intermetallic Co5Al4Sn in P4/mmm by MACE-MPA-0 (machine-learned potential) → elastic constant C44 108.2 GPa, Poisson's ratio (Hill average) 0.286, longitudinal speed of sound in a polycrystal 6.522 km/s, transverse speed of sound in a polycrystal 3.570 km/s, elastic Debye temperature 514.2 K
Ti3ZrC2As2 in P3m1 by PET-OMat-S (machine-learned potential) → elastic constant C44 140.2 GPa, Poisson's ratio (Hill average) 0.259, longitudinal speed of sound in a polycrystal 6.955 km/s, transverse speed of sound in a polycrystal 3.969 km/s, elastic Debye temperature 543.2 K
Mg6 S5 Se1 in P-3m1 by MACE-MPA-0 (machine-learned potential) → elastic constant C44 45.18 GPa, Poisson's ratio (Hill average) 0.233, longitudinal speed of sound in a polycrystal 6.802 km/s, transverse speed of sound in a polycrystal 4.015 km/s, elastic Debye temperature 503.2 K
LaAgCdAs2 in P3m1 by PET-OMAD-S (machine-learned potential) → elastic constant C44 15.33 GPa, Poisson's ratio (Hill average) 0.342, longitudinal speed of sound in a polycrystal 3.729 km/s, transverse speed of sound in a polycrystal 1.828 km/s, elastic Debye temperature 213.7 K
lanthanum strontium tin oxide La2SrSnO6 in R-3 by PET-OMAD-S (machine-learned potential) → elastic constant C44 34.47 GPa, Poisson's ratio (Hill average) 0.269, longitudinal speed of sound in a polycrystal 4.388 km/s, transverse speed of sound in a polycrystal 2.466 km/s, elastic Debye temperature 323.5 K
intermetallic ScHfPtPd in F-43m by GGA-PBEsol → elastic constant C44 53.38 GPa, Drude plasma energy (mean over directions) 5.812 eV, resistivity times mean free path, ρλ (mean over directions) 7.911 10⁻¹⁶ Ω m², Poisson's ratio (Hill average) 0.388, longitudinal speed of sound in a polycrystal 4.128 km/s, transverse speed of sound in a polycrystal 1.769 km/s
Al3 As4 In2 Sb1 in R3m by SevenNet-l3i5 (machine-learned potential) → elastic constant C44 20.46 GPa, Poisson's ratio (Hill average) 0.314, Vickers hardness (empirical estimate) 3.531 GPa, longitudinal speed of sound in a polycrystal 4.408 km/s, transverse speed of sound in a polycrystal 2.297 km/s, elastic Debye temperature 253.7 K
Al6 As5 Sb1 in P3m1 by PET-OMat-S+D3(BJ) (machine-learned potential) → elastic constant C44 32.42 GPa, Poisson's ratio (Hill average) 0.270, Vickers hardness (empirical estimate) 5.570 GPa, longitudinal speed of sound in a polycrystal 5.526 km/s, transverse speed of sound in a polycrystal 3.102 km/s, elastic Debye temperature 357.5 K
C1 S1 Sc1 Y1 in R3m by PET-OMat-S (machine-learned potential) → elastic constant C44 81.29 GPa, Poisson's ratio (Hill average) 0.215, longitudinal speed of sound in a polycrystal 7.023 km/s, transverse speed of sound in a polycrystal 4.231 km/s, elastic Debye temperature 540.0 K
ordered CdS0.25Te0.75 in I-42m by PET-MAD-S 1.6 (machine-learned potential) → elastic constant C44 19.82 GPa, highest zone-centre vibration of the computed cell 242.1 cm⁻¹, Poisson's ratio (Hill average) 0.353, longitudinal speed of sound in a polycrystal 3.301 km/s, transverse speed of sound in a polycrystal 1.575 km/s, elastic Debye temperature 165.2 K
intermetallic Au4Cu in I4/mmm by PET-OMat-S (machine-learned potential) → elastic constant C44 24.11 GPa, Poisson's ratio (Hill average) 0.449, longitudinal speed of sound in a polycrystal 2.999 km/s, transverse speed of sound in a polycrystal 0.911 km/s, elastic Debye temperature 120.8 K
titanium vanadium phosphide TiVP in Pmmn by MACE-MPA-0 (machine-learned potential) (remark: doubtful) → elastic constant C44 121.7 GPa, Poisson's ratio (Hill average) 0.272, longitudinal speed of sound in a polycrystal 8.161 km/s, transverse speed of sound in a polycrystal 4.568 km/s, elastic Debye temperature 640.9 K
Ag1 As1 Cu2 Se4 in I-42m by PET-MAD-S 1.6 (machine-learned potential) → elastic constant C44 22.82 GPa, Poisson's ratio (Hill average) 0.366, longitudinal speed of sound in a polycrystal 3.846 km/s, transverse speed of sound in a polycrystal 1.767 km/s, elastic Debye temperature 209.1 K
niobium titanium germanide NbTiGe in I4/mmm by MACE-MPA-0 (machine-learned potential) → elastic constant C44 74.73 GPa, Poisson's ratio (Hill average) 0.318, longitudinal speed of sound in a polycrystal 6.018 km/s, transverse speed of sound in a polycrystal 3.107 km/s, elastic Debye temperature 407.6 K
ordered ZnS0.8Te0.2 in I-4 by Stillinger-Weber (force field) → elastic constant C44 34.14 GPa, Poisson's ratio (Hill average) 0.329, longitudinal speed of sound in a polycrystal 5.121 km/s, transverse speed of sound in a polycrystal 2.584 km/s, elastic Debye temperature 309.6 K
intermetallic SrIrZn2 in R3m by PET-OMat-S (machine-learned potential) → elastic constant C44 13.09 GPa, Poisson's ratio (Hill average) 0.318, longitudinal speed of sound in a polycrystal 3.307 km/s, transverse speed of sound in a polycrystal 1.709 km/s, elastic Debye temperature 200.9 K